At the DSH level, Sc substituting for Sr in Ruddlesden-Popper Sr2TiO4 (I4/mmm) (1 in 10) (remark: doubtful) shows a total spin moment ms of the cell of 0.500 μB and a maximum local spin moment of 0.107 μB.